HfO2–Al2O3 glass (68.4 mol% HfO2, 31.6 mol% Al2O3) was studied in r2SCAN+rVV10 (remark: a learned potential made the glass), where its harmonic heat capacity (500 K) equals 0.446 J/(g K) and its harmonic heat capacity (600 K) equals 0.465 J/(g K).